Simulation summary

r2SCAN run on Ca4La2AlInO2 [I4/mmm] (remark: doubtful: the cell and its end members may not have kept one structure) finished: formation energy referenced to the P4/mmm phases of Ca2LaAlO and Ca2LaInO = 0.897 meV per atom